{"formula": "HfSnO4", "sg": "P4/mmm", "xc": "DFT-PBEsol", "remark": "doubtful", "static dielectric constant κ": 27}
{"formula": "Cd2Zn2S3Se", "sg": "R3m", "case": "+1.5% strain applied along the [0001] axis", "xc": "DFT-r2SCAN", "m_e* [m₀]": 0.15}
{"formula": "Re2FeB2", "sg": "P4/mbm", "xc": "r2SCAN+rVV10", "remark": "doubtful: it includes the strain energy of another functional's geometry", "heat of formation [eV atom⁻¹]": -0.1}
{"formula": "TiWO5", "sg": "Pmn2_1", "case": "at 6 gigapascals", "xc": "MACE-MPA-0 (machine-learned potential)", "V/N [Å³ per atom]": 13}
{"formula": "CaSrHf2O6", "sg": "Amm2", "xc": "DFT-PBE", "remark": "doubtful: it includes the strain energy of another functional's geometry", "heat of formation [eV atom⁻¹]": -3.4}
{"formula": "MoWS2Te2", "sg": "P-6m2", "case": "biaxial ε_∥ = +0.75%, (0001) plane", "xc": "MACE-MPA-0+D3(BJ) (machine-learned potential)", "V/N [Å³ per atom]": 21}
{"formula": "VNbAs2Cl2", "sg": "P2/m", "xc": "HSEsol", "net magnetic moment μ [Bohr magnetons per atom]": 0.0}
{"formula": "MnB2", "sg": "P6/mmm", "case": "-1.6% biaxial strain in the (0001) plane", "xc": "DFT-PBEsol", "length of lattice vector a [angstrom]": 2.940, "c-axis lattice parameter [angstrom]": 2.925, "mass density [g/cm3]": 5.805, "mean nearest-neighbour distance [angstrom]": 1.879, "shortest bond length from Mn to its first coordination sphere [angstrom]": 2.241, "maximum first-shell bond length around manganese [angstrom]": 2.241, "measured": "unstrained MnB2 (P6/mmm): a = 3.009, c = 3.039 Å; unstrained MnB2 (hexagonal, P6/mmm): density 5.3 g/cm³ (298 K)"}